1. Bi2Ta3V3S12 [Amm2, #38]: DFT-HSE06 (remark: the magnetic order is undecided) max. atomic moment 1.65 μ_B, Js 0.00 T